AlSb (P42/mnm), -1.5% uniaxial strain along [110], other dimensions held by r2SCAN -> total energy per atom referenced to zero strain 1.612 meV/atom, longitudinal stress in uniaxial tension (+) or compression (−) -1.112 GPa
theta-Al₂O₃ by r2SCAN+D4 -> calculated direct gap Eg,dir 5.855 eV; vs expt.: Al2O3 (hR10, R-3c): band gap 8.7 eV (ceramic, >99% purity)